Crystal	Space group	System	Method	Remark	Result
TiSi2	Cmcm	substrate-free layer, 1.07 nm thick, parallel to the (001) plane, number of atomic layers: 6, T: 300 K, transport axis: [1-10]	DFT (r2SCAN)	not checked against measurements	ballistic conductance per width 4.12 G₀/nm; ballistic conductance per cross-sectional area 0.299 ×10¹⁵ S/m²; ratio to the bulk's ballistic conductance per area 1.26; ratio to the bulk's conductivity (at the same constant relaxation time) 1.50
Pt2Al3	P-3m1	substrate-free layer, 0.85 nm thick, parallel to the (01-12) plane, number of atomic layers: 12, T: 300 K, transport axis: [01-1-1]	DFT (r2SCAN)	not checked against measurements	ballistic conductance per width (Fermi level shifted by -0.2 eV) 3.84 G₀/nm; ballistic conductance per width (Fermi level shifted by -0.1 eV) 3.72 G₀/nm; ballistic conductance per width (Fermi level shifted by +0.1 eV) 3.07 G₀/nm; ballistic conductance per width (Fermi level shifted by +0.2 eV) 2.62 G₀/nm